Simulation summary

DFT (r2SCAN) predicts that Al19Fe7Ga5 (space group #148) has a bulk modulus of 133 GPa.

DFT (r2SCAN) predicts that ZrMo4Ge3 (space group I4/mcm) has a magnetic moment of 0.0 μB per atom.

revTPSS gives Mn2TiAl (space group Fm-3m) a density of 5.97 g/cm³ and a states at Fermi level of 0.40 per eV per atom.

DFT (r2SCAN) predicts that a (102)-oriented surface of Cr2O5Si (space group #141) has a surface energy of 2.0 J/m².

DFT (r2SCAN) gives a (001)-oriented surface of As2BaOs2 (space group #139) a surface energy of 0.6 J/m².

DFT (r2SCAN) predicts that a (011)-oriented surface of AlHf2Si2 (space group #71) has a work function of 4.2 eV.

DFT (PBEsol) predicts that K2Mo3O12Re (space group #166) has a phonon-limited resistivity at 300 K of 12 μΩ cm.

r2SCAN, at 300 K with vibrations predicts that O19Re6Sr4 (space group #197) has a volume at 300 K with vibrations by r2SCAN of 13.62 Å³ per atom.

Meep, on r2SCAN+U with the gap of HSE06 predicts that NbO5W (space group #15) has a wire-grid extinction ratio at 365 nm of 16.0 dB and a wire-grid transmittance at 365 nm of 74 %.

r2SCAN+U predicts that MnO6PdPt2 (space group #66) has a magnetic moment of 0.3 μB per atom.

vdW-DF3-opt2 predicts that molybdenum(IV) telluride (space group #164) has a magnetic moment of 0.0 μB per atom.

hybrid DFT (HSE06) predicts that Ca2MgN2 (space group #14) has a calculated least direct gap of 2.42 eV.